DFT results

Ti$_{4}$BiSb$_{3}$ [R3] | MS2 (remark: doubtful: it includes the strain energy of another functional's geometry) | alloy formation enthalpy from the P213 parent compounds TiBi and TiSb 6.358 meV/atom